Computed values

We ran GGA-PBE on a (110)-oriented surface of zircon-type CaCrO4 (t_film = 7.8 Å) (remark: doubtful) and found that its average nearest-neighbor distance is 1.772 Å, its distance between the top and bottom atomic planes of the slab is 7.103 Å and its shortest nearest-neighbor distance is 1.640 Å.
We ran r2SCAN meta-GGA on the (11-20) surface of ScInO3 (space group R3c) (10.8 Å film) and found that its average nearest-neighbor distance is 2.057 Å, its distance between the top and bottom atomic planes of the slab is 10.09 Å and its shortest nearest-neighbor distance is 1.920 Å.
When a 2D form of WMoSSe3 (space group Pmn21) (N = 2 layers) is calculated with PBE+D3(BJ), the average nearest-neighbor distance is 2.469 Å, the vertical distance between the top and bottom atoms is 9.736 Å and the average interlayer spacing is 6.330 Å.
When the (010) surface of SnSiO4 (space group Cmmm) (12.8 Å film) is calculated with DFT-LDA, the average nearest-neighbor distance is 1.837 Å, the distance between the top and bottom atomic planes of the slab is 12.03 Å and the shortest nearest-neighbor distance is 1.737 Å.
We ran GGA-PBEsol on a (100)-oriented surface of Mn2AlB2 MAB phase (t_film = 8.6 Å) and found that its average nearest-neighbor distance is 2.001 Å, its distance between the top and bottom atomic planes of the slab is 7.317 Å and its shortest nearest-neighbor distance is 1.745 Å.
When a (010)-oriented surface of HfTa3 intermetallic (space group Cmmm) (t_film = 4.7 Å) is calculated with GGA-PBEsol, the average nearest-neighbor distance is 2.740 Å, the distance between the top and bottom atomic planes of the slab is 2.425 Å and the shortest nearest-neighbor distance is 2.660 Å.
When a (100)-oriented surface of potassium barium antimonide (K5Ba2Sb3) (space group I4/mmm) (t_film = 8.7 Å) is calculated with GGA-PBEsol, the average nearest-neighbor distance is 3.493 Å, the distance between the top and bottom atomic planes of the slab is 6.372 Å and the shortest nearest-neighbor distance is 3.407 Å.
When a (010)-oriented surface of ordered Zr0.5Ti0.5Si (space group P21/m) (t_film = 7.3 Å) is calculated with DFT-LDA, the average nearest-neighbor distance is 2.475 Å, the distance between the top and bottom atomic planes of the slab is 5.663 Å and the shortest nearest-neighbor distance is 2.355 Å.
We ran GGA-PBE on a (100)-oriented surface of InGa2Bi3 intermetallic (space group I-4m2) (t_film = 7.0 Å) and found that its average nearest-neighbor distance is 2.823 Å, its distance between the top and bottom atomic planes of the slab is 5.299 Å and its shortest nearest-neighbor distance is 2.781 Å.
We ran GGA-PBE on a (0001)-oriented surface of HfNi3 intermetallic (space group P63/mmc) (t_film = 10.7 Å) and found that its average nearest-neighbor distance is 2.545 Å, its distance between the top and bottom atomic planes of the slab is 8.476 Å and its shortest nearest-neighbor distance is 2.474 Å.
We ran GGA-PBEsol on a (110)-oriented surface of hafnium aluminum nitride (Hf3AlN) (space group Cmcm) (t_film = 9.5 Å) and found that its average nearest-neighbor distance is 2.283 Å, its distance between the top and bottom atomic planes of the slab is 8.195 Å and its shortest nearest-neighbor distance is 2.044 Å.
When a (001)-oriented surface of Ti2NbCN2 (space group Immm) (t_film = 18.3 Å) is calculated with GGA-PBEsol, the average nearest-neighbor distance is 2.104 Å, the distance between the top and bottom atomic planes of the slab is 16.68 Å and the shortest nearest-neighbor distance is 2.019 Å.
We ran GGA-PBE on the (100) surface of Ni2GeSi (space group Pmn21) (6.8 Å film) and found that its average nearest-neighbor distance is 2.296 Å, its distance between the top and bottom atomic planes of the slab is 5.194 Å and its shortest nearest-neighbor distance is 2.243 Å.
We ran GGA-PBE on a (111)-oriented surface of CuAl3 intermetallic (space group Pm-3m) (t_film = 9.1 Å) and found that its average nearest-neighbor distance is 2.699 Å, its distance between the top and bottom atomic planes of the slab is 6.841 Å and its shortest nearest-neighbor distance is 2.663 Å.
We ran GGA-PBE on a (001)-oriented surface of PtGa intermetallic (space group P213) (t_film = 7.5 Å) and found that its average nearest-neighbor distance is 2.566 Å, its distance between the top and bottom atomic planes of the slab is 5.710 Å and its shortest nearest-neighbor distance is 2.531 Å.
When a (11-20)-oriented surface of ordered Cd0.5Zn0.5Te (space group P3m1) (t_film = 11.0 Å) is calculated with r2SCAN meta-GGA, the average nearest-neighbor distance is 2.666 Å, the distance between the top and bottom atomic planes of the slab is 9.577 Å and the shortest nearest-neighbor distance is 2.575 Å.
We ran GGA-PBEsol on a (100)-oriented surface of ε-Au3In (t_film = 4.7 Å) and found that its average nearest-neighbor distance is 2.904 Å, its distance between the top and bottom atomic planes of the slab is 2.492 Å and its shortest nearest-neighbor distance is 2.866 Å.
We ran GGA-PBEsol on a (001)-oriented surface of K2NiF4-type Ba2PbO4 (t_film = 6.6 Å) and found that its average nearest-neighbor distance is 2.346 Å, its distance between the top and bottom atomic planes of the slab is 4.253 Å and its shortest nearest-neighbor distance is 2.126 Å.
We ran GGA-PBEsol on a (101)-oriented surface of cesium iron arsenide (CsFe2As2) (space group I4/mmm) (t_film = 3.6 Å) and found that its average nearest-neighbor distance is 2.560 Å, its distance between the top and bottom atomic planes of the slab is 2.696 Å and its shortest nearest-neighbor distance is 2.298 Å.
We ran r2SCAN meta-GGA on a (100)-oriented surface of ruthenium silicide (Ru2Si) (space group Pnma) (t_film = 10.5 Å) and found that its average nearest-neighbor distance is 2.440 Å, its distance between the top and bottom atomic planes of the slab is 9.628 Å and its shortest nearest-neighbor distance is 2.364 Å.
When a (001)-oriented surface of lanthanum cadmium tin oxide (La2CdSnO6) (space group P21/c) (t_film = 6.0 Å) is calculated with GGA-PBEsol, the average nearest-neighbor distance is 2.107 Å, the distance between the top and bottom atomic planes of the slab is 4.973 Å and the shortest nearest-neighbor distance is 1.992 Å.
We ran GGA-PBE on a (110)-oriented surface of TiVMnCo intermetallic (space group P4mm) (t_film = 4.1 Å) and found that its average nearest-neighbor distance is 2.324 Å, its distance between the top and bottom atomic planes of the slab is 2.280 Å and its shortest nearest-neighbor distance is 2.269 Å.
We ran GGA-PBE on a (110)-oriented surface of B2 TiCo (space group Pm-3m) (t_film = 4.2 Å) and found that its average nearest-neighbor distance is 2.385 Å, its distance between the top and bottom atomic planes of the slab is 2.136 Å and its shortest nearest-neighbor distance is 2.385 Å.
When a (100)-oriented surface of CrB-type NiB (t_film = 8.7 Å) is calculated with GGA-PBEsol, the average nearest-neighbor distance is 1.898 Å, the distance between the top and bottom atomic planes of the slab is 7.395 Å and the shortest nearest-neighbor distance is 1.590 Å.
When a (110)-oriented surface of MoSi2-type Ti2Zn (t_film = 10.6 Å) is calculated with GGA-PBE, the average nearest-neighbor distance is 2.723 Å, the distance between the top and bottom atomic planes of the slab is 8.654 Å and the shortest nearest-neighbor distance is 2.697 Å.
When a (100)-oriented surface of strontium calcium silicide (SrCaSi) (space group Pnma) (t_film = 8.1 Å) is calculated with GGA-PBE, the average nearest-neighbor distance is 3.117 Å, the distance between the top and bottom atomic planes of the slab is 7.135 Å and the shortest nearest-neighbor distance is 2.952 Å.
When a (010)-oriented surface of ordered Sc0.5Ga0.5N (space group Pmc21) (t_film = 5.9 Å) is calculated with GGA-PBEsol, the average nearest-neighbor distance is 1.975 Å, the distance between the top and bottom atomic planes of the slab is 3.756 Å and the shortest nearest-neighbor distance is 1.951 Å.
When the (11-20) surface of AlB2-type LuB2 (space group P6/mmm) (8.0 Å film) is calculated with r2SCAN meta-GGA, the average nearest-neighbor distance is 2.025 Å, the distance between the top and bottom atomic planes of the slab is 6.758 Å and the shortest nearest-neighbor distance is 1.641 Å.
When a 2D form of niobium tungsten molybdenum sulfide (NbWMo2S8) (space group Cm) (1L) is calculated with PBE+D3(BJ), the average nearest-neighbor distance is 2.410 Å, the vertical distance between the top and bottom atoms is 3.141 Å, the lattice parameter a is 3.206 Å and the length of lattice vector b is 11.11 Å.
When the (11-20) surface of VNbN2 (space group P3m1) (6.2 Å film) is calculated with GGA-PBE, the average nearest-neighbor distance is 1.898 Å, the distance between the top and bottom atomic planes of the slab is 4.897 Å and the shortest nearest-neighbor distance is 1.796 Å.
We ran GGA-PBEsol on a (110)-oriented surface of rock-salt LuSe (space group Fm-3m) (t_film = 3.9 Å) and found that its average nearest-neighbor distance is 2.661 Å, its distance between the top and bottom atomic planes of the slab is 2.480 Å and its shortest nearest-neighbor distance is 2.661 Å.
We ran GGA-PBE on the (100) surface of Al6P3Sb2As (space group C2) (12.3 Å film) and found that its average nearest-neighbor distance is 2.435 Å, its distance between the top and bottom atomic planes of the slab is 11.07 Å and its shortest nearest-neighbor distance is 2.342 Å.